First-principles data

ruthenium aluminide (space group Pm$\bar{3}$m), randomly distributed substitutional W on Al sites, Al-site fraction 24%, overall site fraction 11.8/100
functional: r2SCAN on PBEsol geometries
density of states at the Fermi level: 0.29 states/(eV atom)